According to HSE06 on r2SCAN geometries, an O atom (bonded to 1 Ga and 2 Zn; 3.80 Å from the defect) at an O vacancy holding two H (charge +2; as one H on metal and a hydroxyl; the missing O was bonded to 2 In and 1 Ga; nearest metals Ga at 1.7 Å, In at 2.0 Å, In at 2.4 Å, Ga at 3.3 Å and Zn at 3.8 Å) in a-InGaZnO₄ at a low density of 4.75 g/cm³ (remark: such values missed their lab check; a learned potential made the glass; the sign means little, as η is near 1) has a quadrupole coupling C_Q of ¹⁷O of -3.95 MHz.